DFT results

bare Ta(110), surface Ta atom (bonded to 10 Ta, and to O of the adsorbate; 0.1 Å above the adsorbate-free surface's top heavy atom) beside reacted AlMe2(OiPr) (split into C5H12AlO (on Ta) and H (on Ta)), coverage 0.81 per nm² by r2SCAN ΔSCF on r2SCAN+rVV10 geometries (remark: its lab check passed, but had no case like this; other products may be lower) -> core-level Ta 4f7/2 binding energy (from the Fermi level, calibrated to one measured line) 22.12 eV, core-level Ta 4f7/2 binding-energy shift (relative to the substrate's own line) 0.55 eV, initial-state part of the Ta 4f7/2 shift (relative to the substrate's own line) 0.65 eV, final-state (screening) part of the Ta 4f7/2 shift (relative to the substrate's own line) -0.10 eV